Zr2VCoCu2 (C2/m) / PET-OMat-S (machine-learned potential) / E_form: -0.1 eV per atom
KLaFe2O6 (P4/mmm) / DFT (r2SCAN) / electronic DOS in a window of about ±0.4 eV centered on the Fermi energy: 0.177 states/eV per atom / maximum atom-resolved spin moment: 3.304 Bohr magnetons
BeTl2GeTe4 (I-42m), (001) facet, 9.8 Å film / hybrid DFT (HSE06) / calculated bandgap energy: 0.7 eV
stannite Cu2ZnGeS4, substitutional gallium on the germanium site, 1 in 5 / hybrid DFT (HSE06) (remark: doubtful: it includes the strain energy of another functional's geometry) / substitutional energy: -0.3 eV
Ca3ZnAl3Sn2 (P31m), substitutional indium on the tin site, 1 in 12 / DFT (LDA) / electronic DOS in a window of about ±0.4 eV centered on the Fermi energy: 0.364 states/eV per atom
antiperovskite Rb3AuO (Pm-3m), Ag substituting for Au, 1 in 7 / hybrid DFT (HSE06) / calculated maximum gap around the Fermi energy: 1.021 eV / calculated energy separation between the highest filled and lowest empty states: 1.021 eV
Y3PtAl3Si2 (P-62m), (10-10) facet, 11.8 Å film / hybrid DFT (HSE06) / vacuum work function: 3.0 eV
Cu4Ga3AlO8 (P2/m), neutral antisite aluminum on the gallium sublattice (site 2 of 3), 32-atom cell, from the pure elements / MACE-MPA-0 (machine-learned potential) / energy of formation: -2.9 eV
VWMo2Si8 (Cmm2), (010) facet, 7.8 Å film / HISS+SOC / vacuum work function: 4.6 eV
Ru5Rh (Cm), (010) facet, 4.0 Å film / hybrid DFT (HSE06) / calculated bandgap energy: 0.0 eV
TlMnAsI6 (P312), neutral vacant iodine site, 27-atom cell / DFT (LDA) (remark: doubtful) / calculated maximum gap around the Fermi energy: 0.396 eV
Pd5InGe (P4/mmm), substitutional gold on the palladium site (12-fold site), 1 in 20 / rev-vdW-DF2 / electronic DOS in a window of about ±0.4 eV centered on the Fermi energy: 0.327 states/eV per atom
AgAl5 (P-3m1), (10-10) facet, 12.4 Å film / hybrid DFT (HSE06) (remark: doubtful: it includes the strain energy of another functional's geometry) / surface energy per unit area: 0.9 J m-2
Sc6C2Bi3 (I4/mmm) / r2SCAN+SOC (remark: doubtful: it includes the strain energy of another functional's geometry) / E_form: -0.8 eV per atom
Ni2AuIn2 (P4/mbm), (100) facet, 13.7 Å film / DFT-PBEsol / surface energy per unit area: 1.6 J m-2
Ag3BiSe4 (C2/m), substitutional sulfur on the selenium site (next to 4 Ag and 2 Bi), 1 in 16 / DFT (r2SCAN) / electronic DOS in a window of about ±0.4 eV centered on the Fermi energy: 0.397 states/eV per atom
BaAu2AgGa (I-4m2) / PET-OMAD-S (machine-learned potential) / E_form: -0.4 eV per atom
Ti4SnPN2 (P-6m2), (11-20) facet, 7.8 Å film / rev-vdW-DF2 / electronic DOS in a window of about ±0.2 eV centered on the Fermi energy: 0.565 states/eV per atom
Ti5In (P-62m), (10-10) facet, 13.1 Å film / r2SCAN+SOC (remark: doubtful: it includes the strain energy of another functional's geometry) / surface energy per unit area: 2.2 J m-2
NiCuTe (F-43m) / MACE-MPA-0 (machine-learned potential) / Voigt–Reuss–Hill shear modulus: 20.47 GPa / Hill-averaged Young's modulus: 56.74 GPa / elastic stiffness coefficient c11: 105.0 GPa / elastic stiffness coefficient c12: 71.64 GPa / elastic stiffness coefficient c44: 23.45 GPa / ν (Hill average): 0.386
K2PbW2O8 (R-3m) / hybrid DFT (HSE06) / hole eff. mass (directional harmonic avg.): 1.156 mₑ
L12 Fe3Ga (Pm-3m), substitutional lithium on the iron site, 1 in 24 / DFT (r2SCAN) / electronic DOS in a window of about ±0.4 eV centered on the Fermi energy: 0.438 states/eV per atom / spin polarization near the Fermi level: -42.96 % / net magnetic moment of the simulation cell (spin only): 55.18 Bohr magnetons / maximum atom-resolved spin moment: 2.563 Bohr magnetons
K2Li3I5 (C2/m), substitutional magnesium on the lithium site (4-fold site), 1 in 9 / r2SCAN+rVV10 / substitutional energy: 2.6 eV
GaP (R-3m), (0001) surface, 12.7 Å film / r2SCAN+D3(BJ) / surface energy per unit area: 1.8 J m-2 [observed: GaP (zinc-blende, F-43m): surface energy 1.9 J/m² ((110) face)]